DFT results

[HSE06 hybrid DFT] Ca2Ta2O7 [Cmcm]: calculated smallest direct band-gap energy E_g,dir = 4.43 eV, calculated SOC-corrected band gap = 4.41 eV, calculated min. direct gap (incl. SOC) = 4.41 eV
[HSE06 hybrid DFT] rhombohedral Cs2KPu3O12 [R-3m, #166]: calculated smallest direct band-gap energy E_g,dir = 2.54 eV